Simulation summary

According to HSE06 hybrid DFT, Pd$_2$Te$_3$ (R$\bar{3}$) has a calculated energy gap of 0.00 eV.

According to PET-OMat-S (machine-learned potential), PtAg2Sn4 (C2/m) (remark: without LO-TO splitting) has an ω$_{max}$(Γ) of 164 1/cm.

According to DFT (PBEsol), Ba2PbGe2O7 (I4/mmm) (at 10 GPa) has a hole effective mass (harmonic mean over directions) of 1.071 m_e.

According to RPA@r2SCAN, TaNb3Mo3Al (R3) has a heat of formation of -0.12 eV per atom.

Measurements on Fe3Al (Fm-3m) find a bulk modulus of 136 GPa (298 K, isothermal). According to DFT (PBEsol), L12 triiron aluminide has a compression modulus of 180 GPa.

At the DFT (PBEsol) level, PuGa3 (Pm-3m) shows a magnetic moment of 0.00 μB/atom.

According to MACE-MPA-0 (machine-learned potential), As$_4$In$_8$N$_3$Sb (P3m1) has an elastic modulus C$_{44}$ of 15.29 GPa, a ν$_{VRH}$ of 0.366, a Vickers hardness (empirical model) of 2.713 GPa, an aggregate compressional wave velocity V$_P$ of 3.810 km s⁻¹, a polycrystalline transverse sound velocity of 1.753 km s⁻¹ and a θ$_D$ from the mean sound velocity of 202.4 K.

At the SevenNet-0 (machine-learned potential) level, FeSc$_2$Si$_2$ (Immm) shows a lowest optical phonon frequency at Γ (imaginary shown as negative) of 126.8 1/cm.

At the HSE06+D3 level, rhombohedral sulfur (remark: doubtful) shows a hole effective mass (harmonic mean over directions) of 2.575 m_e.

According to r2SCAN+SOC, O$_2$Rb$_5$RhTe (P4/mmm) has a max. atomic spin moment m$_s$ of 1.386 μB and a largest orbital moment magnitude on any atom of 0.021 μB.

According to r2SCAN meta-GGA, Bi$_2$Ge$_2$S$_7$ (C2/m) has a median ħω of optical transitions of 3.632 eV.

At the HSE06+D3 level, Pt$_2$SSe$_5$Sn (P3m1) (-1.2% equibiaxial strain in (0001)) shows a (0001) out-of-plane strain of 2.118 %.

According to DFT (PBEsol), Ca$_3$CuPd (P2$_1$/m) has a heat of formation of -0.33 eV per atom.

At the PET-MAD-S 1.6 (machine-learned potential) level, AuZn$_5$ (P4/mmm) shows a lowest optical phonon frequency at Γ (imaginary shown as negative) of 34.12 1/cm.

At the PET-MAD-S 1.6 (machine-learned potential) level, Ru$_2$Sb$_2$Sc (I4/mmm) shows a G$_H$ of 27.98 GPa, a modulus of elasticity (Hill average) of 78.33 GPa, an elastic modulus C$_{11}$ of 166.9 GPa, an elastic modulus C$_{12}$ of 126.3 GPa, an elastic modulus C$_{13}$ of 91.00 GPa and an elastic modulus C$_{33}$ of 220.1 GPa.

According to HSE06 hybrid DFT, LuCu5 (F-43m) has an average volume per atom of 14.4 Å^3/atom.